With r²SCAN+rVV10, we obtain for KSrLaCl6 (P-31c) an energy separation ΔE to the next valence band of 0.00 eV.
Calculations on Hg3Te2Br2 (I213) with r²SCAN+rVV10 yield an energy separation ΔE to the next valence band of 0.03 eV.
Calculations on Zr2(PO4)2(SeO4) (Cc) with r2SCAN yield an energy separation ΔE to the next valence band of 0.07 eV.
With r²SCAN+rVV10, we obtain for Sr3TeSe2 (Immm) an energy separation ΔE to the next valence band of 0.07 eV.
Calculations on C28H30N4O2S2 (P-1) with r²SCAN+rVV10 yield an energy separation ΔE to the next valence band of 0.23 eV.
Calculations on C23H38N2O (C2) with r²SCAN+rVV10 yield an energy separation ΔE to the next valence band of 0.71 eV.
With r²SCAN+rVV10, we obtain for AcPaS4 (P4/mmm) an energy separation ΔE to the next valence band of 0.43 eV.
With r²SCAN+rVV10, we obtain for CsKHfSe3 (C2/c) an energy separation ΔE to the next valence band of 0.10 eV.
With r²SCAN+rVV10, we obtain for CsKNaCl3 (P21/m) an energy separation ΔE to the next valence band of 0.00 eV.
Calculations on WMo2Se2S4 (P3m1) with r²SCAN+rVV10 yield an energy separation ΔE to the next valence band of 0.11 eV.
Calculations on Li4ZnBr6 (Cc) with r²SCAN+rVV10 yield an energy separation ΔE to the next valence band of 0.00 eV.
Calculations on Tl6MgCl8 (Fm-3m) with r²SCAN+rVV10 yield an energy separation ΔE to the next valence band of 0.00 eV.
Calculations on Ac3Pa2N5S2 (I4/mmm) with r2SCAN yield an energy separation ΔE to the next valence band of 0.00 eV.
With r2SCAN, we obtain for NaCuSe2 (Pnnm) an energy separation ΔE to the next valence band of 0.03 eV.
With r2SCAN, we obtain for NaAl11O17 (R3m) an energy separation ΔE to the next valence band of 0.00 eV.
Calculations on C8H24Cl2N2Si4 (P21/c) with r²SCAN+rVV10 yield an energy separation ΔE to the next valence band of 0.00 eV.
Calculations on KRhPbH6 (F-43m) with r2SCAN yield an energy separation ΔE to the next valence band of 0.83 eV.
With r²SCAN+rVV10, we obtain for CaIn2Te4 (I422) an energy separation ΔE to the next valence band of 0.01 eV.
With r2SCAN, we obtain for In2TeO6 (P321) an energy separation ΔE to the next valence band of 0.00 eV.
With r2SCAN, we obtain for CsRb2YF6 (C2/m) an energy separation ΔE to the next valence band of 0.00 eV.
With r²SCAN+rVV10, we obtain for C12H16Cs2N12O16Zn (C2/m) an energy separation ΔE to the next valence band of 0.00 eV.
Calculations on Li2SrCaSb2 (P-3m1) with r²SCAN+rVV10 yield an energy separation ΔE to the next valence band of 0.26 eV.
With r2SCAN, we obtain for AgC2N5 (P21/c) an energy separation ΔE to the next valence band of 0.00 eV.
Calculations on AgScTe2 (P2/m) with r²SCAN+rVV10 yield an energy separation ΔE to the next valence band of 0.00 eV.